Simulation summary

titanium molybdenum tantalum sulfide (TiMo₂TaS₈) (P6̄m2), substitutional Sb on the Mo site (SbMo), 1 in every 6 substituted by DFT-HSE06 (remark: doubtful: it includes the strain energy of another functional's geometry) => substitution energy 5.19 eV
intermetallic LiScPdSn (F4̄3m), substitutional Ga on the Sn site (GaSn), 1 in every 8 substituted by DFT (LDA) (remark: doubtful: it includes the strain energy of another functional's geometry) => substitution energy 0.59 eV
Hf3Ru4Al (R-3m), W substituting for Hf (14-fold site), 1 in 12 by r2SCAN+D3(BJ)+SOC (remark: doubtful: it includes the strain energy of another functional's geometry) => substitution energy 1.28 eV
Mg₃ZnGe₂O₈ (R3̄m), substitutional Si on the Ge site (SiGe), 1 in every 4 substituted by DFT (LDA) (remark: doubtful: it includes the strain energy of another functional's geometry) => substitution energy -3.32 eV